Simulation summary

At the r²SCAN+SOC level, the (10-10) face of PdAuIn2 in P-3m1, No. 164 (thickness t = 7.3 Å) shows a work function of 3.95 eV.